## tetragonal Ti2NiPd5 (space group I4/mmm)
r2SCAN meta-GGA results
energy of mixing from TiPd3 and TiNi3 in the Pm-3m structure: 30.78 meV/atom